First-principles data

Compound	Space group	Method	Result
orthorhombic LaCu$_{7}$Zn$_{5}$	#44	r²SCAN	interband ε2 (3 eV) 9.0; interband ε2 (5 eV) 6.3
orthorhombic BaCa$_{4}$Zn$_{2}$	#65	r²SCAN	interband ε2 (3 eV) 4.6; interband ε2 (5 eV) 2.7
AuSn3As2	Immm	r²SCAN	interband ε2 (0.5 eV) 91; interband ε2 (0.75 eV) 74; interband ε2 (1 eV) 83; interband ε2 (1.25 eV) 70; interband ε2 (1.5 eV) 47; interband ε2 (2 eV) 28
monoclinic Sn$_{6}$TeSe$_{3}$S$_{2}$	#12	r²SCAN+rVV10	interband ε2 (3 eV) 20; interband ε2 (5 eV) 7.3
tetragonal Fe$_{3}$Ir	#123	r²SCAN	interband ε2 (0.5 eV) 56; interband ε2 (0.75 eV) 46; interband ε2 (1 eV) 30; interband ε2 (1.25 eV) 29; interband ε2 (1.5 eV) 23; interband ε2 (2 eV) 21
monoclinic KPdSn	#12	r²SCAN	interband ε2 (0.5 eV) 23; interband ε2 (0.75 eV) 12; interband ε2 (1 eV) 14; interband ε2 (1.25 eV) 12; interband ε2 (1.5 eV) 19; interband ε2 (2 eV) 12
orthorhombic Sr$_{2}$CoFeO$_{6}$	#65	r²SCAN+U	interband ε2 (3 eV) 6.5; interband ε2 (5 eV) 1.1
Y2Ru5B4	Fmmm	r²SCAN	interband ε2 (0.5 eV) 83; interband ε2 (0.75 eV) 67; interband ε2 (1 eV) 45; interband ε2 (1.25 eV) 25; interband ε2 (1.5 eV) 16; interband ε2 (2 eV) 12
orthorhombic Y$_{3}$Pt$_{2}$Zn$_{9}$	#71	r²SCAN	interband ε2 (0.5 eV) 101; interband ε2 (0.75 eV) 62; interband ε2 (1 eV) 47; interband ε2 (1.25 eV) 37; interband ε2 (1.5 eV) 25; interband ε2 (2 eV) 15
orthorhombic TaNiB$_{2}$	#62	r²SCAN	interband ε2 (3 eV) 13; interband ε2 (5 eV) 10
tetragonal La$_{3}$Ni$_{2}$As$_{2}$N$_{3}$	#139	r²SCAN	interband ε2 (3 eV) 9.1; interband ε2 (5 eV) 6.3
LaIr4Se8	R-3m	r²SCAN	interband ε2 (3 eV) 11; interband ε2 (5 eV) 7.8